With DFT-r2SCAN, we obtain for Ta2Cr3B4 (space group P21/c) an avg. Bader charge (Ta) of 1.37 e, an avg. Bader charge (Cr) of 0.72 e and an avg. Bader charge (B) of -1.22 e.
Calculations on DyAl3 (space group Pm-3m) with DFT-r2SCAN yield an average Bader volume of Dy of 17.0 Å3 and an average Bader volume of Al of 19.6 Å3.
With DFT-r2SCAN, we obtain for Y3Al2Ge4 (space group P-1) an ε″ (interband, 3 eV) of 17 and an ε″ (interband, 5 eV) of 9.6.
With DFT-r2SCAN, we obtain for recoil-free γ-ray resonance absorption by antimony-121 in Nb3Ni5Sb5 (space group C2) a site-averaged isomer shift δIS (rel. to InSb) of 1.85 mm/s.